Simulation summary

We ran r2SCAN meta-GGA on Cl in the symmetric tilt Σ3(112)/[11̄0] GB of fcc Rh (lowest-energy site, one solute atom per 0.71 nm²) and found that its solute-to-nearest-Rh distance for the Cl solute is 2.34 Å, its Bader partial charge of the Cl impurity atom is -0.39 e and its Cl solute Voronoi volume is 15.7 Å3.
We ran r2SCAN meta-GGA on chlorine at the coincidence-lattice interface of rhodium (111) with the oxygen-terminated (0001) face of α-quartz SiO₂ (preferred site, area per solute 0.81 nm², surface cell ratio 13:4, relative rotation 13.9°, residual SiO₂ strain -1.5% / -1.5%) (remark: an idealized interface, with no sites tried inside the SiO2; a lower, rearranged form isn't counted) and found that its solute-to-nearest-Rh distance for the Cl solute is 2.33 Å, its solute-to-nearest-O distance for the Cl solute is 2.90 Å, its solute-to-nearest-Si distance for the Cl solute is 3.19 Å, its Bader partial charge of the Cl impurity atom is -0.38 e, its Hirshfeld magnetic moment of the Cl solute is 0.00 μ_B and its Cl solute Voronoi volume is 17.3 Å3.